DFT results

HZO (HfZrO₄) (space group No. 7), Ta_Hf-Mg_Hf pair, polar orthorhombic phase, Hf and Zr in alternate (001) planes, charge 0, spin 1/2, about C1 symmetry, nucleus: O with 1 Mg at 2.10 Å, 1 Hf at 2.27 Å and 1 Zr at 2.28 Å, with the most spin by DD-PBE0 on HSE06 geometries -> ¹⁷O A_iso -44.4 MHz, uniaxial hyperfine constant b of the oxygen-17 nucleus (A∥ = a + 2b) -126 MHz, ¹⁷O nuclear quadrupole coupling e²Qq/h -14.5 MHz, net unpaired spin inside the atomic Voronoi polyhedron 0.852 electrons
monoclinic HfO2 (space group P21/c), Ca on Hf's site next to N on O's site, charge 0, spin 1/2, on the O site with 3 Hf at a mean 2.08 Å, about C1 symmetry, nucleus: O with 3 Hf at 2.02 to 2.12 Å, 2.61 Å from the atom with the most spin by PBEsol on HSE06 geometries -> ¹⁷O A_iso -3.44 MHz, uniaxial hyperfine constant b of the oxygen-17 nucleus (A∥ = a + 2b) -2.90 MHz, ¹⁷O nuclear quadrupole coupling e²Qq/h 0.49 MHz, net unpaired spin inside the atomic Voronoi polyhedron 0.018 electrons